First-principles data

boron replacing silicon at site 4 (surrounded by 1 Ti and 4 Si) in atomic plane 2 of sample 7 of an amorphous Ti0.50Si0.50 contact on silicon | HSE06+SOC | segregation energy from the bulk: -0.26 eV | shift of the electron barrier: 0.207 eV
oxygen chemisorbed on a one-atom-thick platinum overlayer on the (111) face of palladium at +7 percent strain | the mean of r2SCAN and BEEF-vdW | O adsorption energy from 1/2 to 1 ML: -0.2 eV | energy of swapping the top two layers under oxygen: -0.036 eV/atom